Calculations on Mg in a dilute Al–Mg alloy at 230 °C and +0.4 GPa with PBEsol (remark: positive pressure is hydrostatic tension) yield an exchange barrier Eex of 0.434 eV, a solute-induced relaxation volume of 4.80 Å³ and an attempt frequency of 5.43 THz.